With MACE-MPA-0 (machine-learned potential), we obtain for monoclinic CoGe4Pt2 (C2/m) a shear modulus (VRH average) of 51.42 GPa, a VRH Young's modulus of 135.6 GPa, an isotropic Poisson ratio (VRH) of 0.319, a longitudinal sound velocity vl (polycrystalline) of 4.279 km/s, an isotropic aggregate VS of 2.206 km/s and a Debye temperature ΘD from the average sound velocity of 288.3 K. Calculations on monoclinic C2H6Hg (P21/c) (P = 2 GPa) with DD-r2SCANH yield a computed band-gap energy of 6.50 eV.